{"compound": "CuAu-I ordered In0.5Ga0.5As", "method": "r2SCAN+D3(BJ)", "strong optical absorption onset E_onset at 10 μm⁻¹ [eV]": 1.841, "power reflection coefficient at 589 nm [%]": 39.78, "optical constant n at 589 nm": 4.157, "589 nm extinction coefficient": 1.008, "optical constant n at 193 nm": 1.223, "193 nm extinction coefficient": 2.569}
{"compound": "TiHf2Ge2", "space_group": "P4/mbm, tetragonal", "method": "hybrid DFT (HSE06)", "calculated VBM–CBM gap [eV]": 0.00}
{"compound": "B3 beryllium selenide", "method": "DFT (r2SCAN)", "average volume per atom [Å³/atom]": 17.2}
{"compound": "Al2Ir3Sr", "space_group": "P6/mmm, hexagonal", "system": "in the SrIr3Ga2 lattice", "method": "DFT (r2SCAN)", "⟨dNN⟩ [angstrom]": 2.655, "mean distance d_avg of the 6 nearest atoms from the Al site [angstrom]": 2.538}